Computed values

clean (100)-oriented TiN surface, reaction MoO2Cl2 → MoO2Cl* + Cl* at a full inhibitor layer of benzenethiol (bound by PhSH → C6H5S* + ½ H2; 2.8 per nm²), 1.78 nm² periodic slab, gas held at 10 Pa / transition-state theory on optB88-vdW//r2SCAN+rVV10 (remark: not checked against measurements; from a constrained structure, not a true saddle; the inhibitors move aside, over an unknown barrier; the product can fall back, so it assumes a further step that takes 1 s; with estimated vibrations) / log10(r_net / s⁻¹) per site at 250 °C, competing reactions neglected: 4.2 / log10(r_net / s⁻¹) per site at 400 °C, competing reactions neglected: 2.9 / log10(r_net / s⁻¹) per site at 550 °C, competing reactions neglected: -0.1
amorphous SiO2 with 4.1 OH per nm², reaction [C11H19O2]* + HfCp(NMe2)3 → NMe2* + [C11H19O2]Hf(C5H5)(NMe2)2* (HfCp(NMe2)3 = (cyclopentadienyl)tris(dimethylamido)hafnium) at a full inhibitor layer of 2,2,6,6-tetramethyl-3,5-heptanedione (enol) (bound by Hthd + OH* → C11H19O2* + H2O; 1.4 per nm²), less one molecule per cell,, 1.45 nm² cell, gas at 10 Pa / transition-state theory on r2SCAN+rVV10 (remark: not checked against measurements; an unconfirmed saddle; one patch of a glass that a learned potential made; other bonds change too; the slab has a lower form; with estimated vibrations) / log10(r_net / s⁻¹) per site at 150 °C, competing reactions neglected: -28.1 / log10(r_net / s⁻¹) per site at 250 °C, competing reactions neglected: -23.7 / log10(r_net / s⁻¹) per site at 350 °C, competing reactions neglected: -20.7
amorphous Al2O3 film surface with an areal OH density of 7.2/nm², reaction SiMe3Cl → SiC3H9* + Cl* (SiMe3Cl = chlorotrimethylsilane), 1.11 nm² periodic slab, gas held at 10 Pa / transition-state theory on optB88-vdW//r2SCAN+rVV10 (remark: r2SCAN+rVV10 missed its lab check on sticking probabilities; one patch of a glass that a learned potential made; the product can fall back, so it assumes a further step that takes 1 s; the slab has a lower form; with estimated vibrations) / log10(r_net / s⁻¹) per site at 150 °C, competing reactions neglected: -3.8 / log10(r_net / s⁻¹) per site at 250 °C, competing reactions neglected: -5.8 / log10(r_net / s⁻¹) per site at 350 °C, competing reactions neglected: -7.2 / log10(r_net / s⁻¹) per site at 450 °C, competing reactions neglected: -8.2
bare Ru(0001) surface, reaction RuO4 → RuO3* + O* at a full inhibitor layer of butanethiol (bound by BuSH → C4H9S* + ½ H2; 5.7 per nm²), 1.57 nm² periodic slab, gas held at 10 Pa / transition-state theory on r2SCAN+rVV10 (remark: not checked against measurements; each molecule is taken to wait as the bound ion; from a constrained structure, not a true saddle; the adsorbed precursor is ionized, so this holds only at about one per cell; the inhibitors move aside, over an unknown barrier; the rate leaves out the wait in a deeper state, so may be far too fast; the top may be a constrained point on the way into the layer; with estimated vibrations) / log10(r_net / s⁻¹) per site at 150 °C, competing reactions neglected: -5.0 / log10(r_net / s⁻¹) per site at 250 °C, competing reactions neglected: -2.3 / log10(r_net / s⁻¹) per site at 350 °C, competing reactions neglected: -1.7
bare W(110) surface, reaction Hf(NEtMe)4 → Hf(NEtMe)3* + NEtMe* (Hf(NEtMe)4 = tetrakis(ethylmethylamido)hafnium), 1.13 nm² periodic slab, gas held at 10 Pa / transition-state theory on rev-vdW-DF2//r2SCAN+rVV10 (remark: this method missed its lab check on sticking probabilities; crowded by its periodic images; the product can fall back, so it assumes a further step that takes 1 s; with estimated vibrations) / log10(r_net / s⁻¹) per site at 150 °C, competing reactions neglected: 2.3 / log10(r_net / s⁻¹) per site at 250 °C, competing reactions neglected: 1.8 / log10(r_net / s⁻¹) per site at 350 °C, competing reactions neglected: 1.5 / log10(r_net / s⁻¹) per site at 450 °C, competing reactions neglected: 1.2
amorphous HfO2 film surface with an areal OH density of 6.7/nm², reaction HfCp(NMe2)3 → HfCp(NMe2)3* (between the inhibitors; HfCp(NMe2)3 = (cyclopentadienyl)tris(dimethylamido)hafnium) at a full inhibitor layer of 1,3-dimethylimidazol-2-ylidene (bound by IMe + H* → C5H9N2*; 0.8 per nm²), 1.19 nm² periodic slab, gas held at 10 Pa / transition-state theory on ωB97M-V//r2SCAN+rVV10 (remark: not checked against measurements; from a constrained structure, not a true saddle; one patch of a glass that a learned potential made; the product can fall back, so it assumes a further step that takes 1 s; the top may be a constrained point on the way into the layer; with estimated vibrations) / log10(r_net / s⁻¹) per site at 150 °C, competing reactions neglected: 3.9 / log10(r_net / s⁻¹) per site at 250 °C, competing reactions neglected: -0.3 / log10(r_net / s⁻¹) per site at 350 °C, competing reactions neglected: -3.5
Cu2O(100) with 5.6 bridging OH per nm² (a model of copper's native oxide), reaction O-H* + AlMe3 → O-AlMe2* + CH4 (AlMe3 = trimethylaluminium), 1.43 nm² cell, gas at 10 Pa / transition-state theory on optB88-vdW//r2SCAN+rVV10 (remark: r2SCAN+rVV10 missed its lab check on sticking probabilities) / log10(r_net / s⁻¹) per site at 150 °C, competing reactions neglected: 4.5 / log10(r_net / s⁻¹) per site at 250 °C, competing reactions neglected: 4.4 / log10(r_net / s⁻¹) per site at 350 °C, competing reactions neglected: 4.4 / log10(r_net / s⁻¹) per site at 450 °C, competing reactions neglected: 4.3
β-Si3N4(0001) with 6.0 OH and 6.0 NH per nm², carrying the product of Ru(dmbd)(CO)3 → Ru(dmbd)(CO)2* + CO, reaction Ru(dmbd)(CO)2* + H2 → Ru(dmbd)(CO)(H2)* + CO, 1.50 nm² periodic slab, gas held at 10 Pa / transition-state theory on r2SCAN+rVV10 (remark: not checked against measurements; the adsorbed and transition states count from slightly different forms of the surface; the reference surface relaxed to a lower form; the slab has a lower form) / log10(r_net / s⁻¹) per site at 150 °C, competing reactions neglected: -16.3 / log10(r_net / s⁻¹) per site at 250 °C, competing reactions neglected: -12.6 / log10(r_net / s⁻¹) per site at 350 °C, competing reactions neglected: -10.0 / log10(r_net / s⁻¹) per site at 450 °C, competing reactions neglected: -8.2
bare Mo(110) surface, reaction Ru(C6H6)(chd) → Ru(C6H6)* + chd* (Ru(C6H6)(chd) = (benzene)(1,3-cyclohexadiene)ruthenium), 1.12 nm² periodic slab, gas held at 10 Pa / transition-state theory on r2SCAN+rVV10 (remark: this method missed its lab check on sticking probabilities; crowded by its periodic images; from a constrained structure, not a true saddle; the adsorbed molecule has a nearly broken bond; the product can fall back, so it assumes a further step that takes 1 s; with estimated vibrations) / log10(r_net / s⁻¹) per site at 150 °C, competing reactions neglected: 0.9 / log10(r_net / s⁻¹) per site at 250 °C, competing reactions neglected: 1.0 / log10(r_net / s⁻¹) per site at 350 °C, competing reactions neglected: 1.1 / log10(r_net / s⁻¹) per site at 450 °C, competing reactions neglected: 1.1
amorphous InGaZnO4 with 6.9 OH per nm², reaction MoO2Cl2 → MoO2Cl* + Cl* at a full inhibitor layer of butanethiol (bound by BuSH + OH* → C4H9S* + H2O; 5.2 per nm²), less one molecule per cell,, 1.16 nm² cell, gas at 10 Pa / transition-state theory on r2SCAN+rVV10 (remark: not checked against measurements; from a constrained structure, not a true saddle; one patch of a glass that a learned potential made; the product can fall back, so it assumes a further step that takes 1 s; the slab has a lower form; the top may be a constrained point on the way into the layer; with estimated vibrations) / log10(r_net / s⁻¹) per site at 250 °C, competing reactions neglected: -3.1 / log10(r_net / s⁻¹) per site at 400 °C, competing reactions neglected: -5.3 / log10(r_net / s⁻¹) per site at 550 °C, competing reactions neglected: -6.7
OH/H-terminated Si(100)-(2×1) (one of each per dimer, all OH on the same side of the dimer row), reaction Si-H* + Ru(EtCp)2 → Si-Ru(EtCp)* + EtCpH (Ru(EtCp)2 = bis(ethylcyclopentadienyl)ruthenium) at a full inhibitor layer of (dimethylamino)trimethylsilane (bound by SiMe3(NMe2) + H* → SiC3H9* + C2H7N; 3.4 per nm²), 1.18 nm² periodic slab, gas held at 10 Pa / transition-state theory on ωB97M-V//r2SCAN+rVV10 (remark: not checked against measurements; crowded by its periodic images; from a constrained structure, not a true saddle; the final products' energy is unknown; with estimated vibrations) / log10(r_net / s⁻¹) per site at 150 °C, competing reactions neglected: -88.8 / log10(r_net / s⁻¹) per site at 250 °C, competing reactions neglected: -72.5 / log10(r_net / s⁻¹) per site at 350 °C, competing reactions neglected: -61.3